Calculated properties

Q: What does DD-PBE0 on HSE06 geometries give for Zr at the Al position neighboring Ti at the Al position in wurtzite aluminum nitride in P6₃mc (charge 0, spin 1, about Cs symmetry, nucleus: Al with 4 N at 1.86 to 1.89 Å, 5.46 Å from the atom with the most spin, mean of 2 alike) (remark: the ground state is unsure)?
A: The quadrupole coupling eQVzz/h of ²⁷Al is -2.07 MHz and the net spin on the atom (in its Voronoi cell) is 0.004 electrons.

Task: estimate the PBEsol on HSE06 geometries result for C on O's site next to F on O's site in alpha-Al2O3 in R-3c (charge +1, spin 1, about C1 symmetry, nucleus: Al with 5 O at 1.82 to 2.09 Å and 1 C at 2.10 Å, 2.1 Å from the atom with the most spin) (remark: the ground state is unsure; the sign means little, as η is near 1).
Answer: quadrupole coupling eQVzz/h of ²⁷Al -5.00 MHz